DFT results

HfZrCN (P3m1), point defect V_Hf[0], 36 atoms per supercell / LDA / mean outward NN displacement Δr around the defect: 0.118 Å / maximum atomic displacement in the host lattice: 0.145 Å
GeSb2Te4 (R3m) / rev-vdW-DF2 / lattice parameter a: 4.285 Å / length of lattice vector c: 41.22 Å / ρ: 6.283 g/cm3 / mean nearest-neighbour distance: 2.992 Å / mean spacing of neighbouring layers: 13.74 Å [lab value: GeSb2Te4 (stable, layered, R-3m): density = 6.467 g/cm³ (calculated from lattice parameters)]